Within r²SCAN+rVV10, Cs2 S2 Se3 [C2/m] is found to have a bare intraband plasma frequency ħω_p of 1.70 eV, a minimum principal-axis bare plasma energy ħω_p,min of 0.08 eV, a solar absorptance of an opaque sample of 73 %, a daylight transmittance of a 10 nm film of 58 %, a width of the hyperbolic region of 0.79 eV and an average interband dielectric loss factor ε″ over the 800–2500 nm band of 1.7.

Ba₂CuOsO₆ (barium copper osmium oxide) [I4/mmm] was studied in r²SCAN+U, where its bare intraband plasma frequency ħω_p equals 1.75 eV, its minimum principal-axis bare plasma energy ħω_p,min equals 1.23 eV, its ħω of the lowest plasmon equals 0.92 eV, its width Δ(ħω) of the transparency band above the plasmon equals 0.99 eV, its solar absorptance of an opaque sample equals 77 % and its daylight transmittance of a 10 nm film equals 73 %.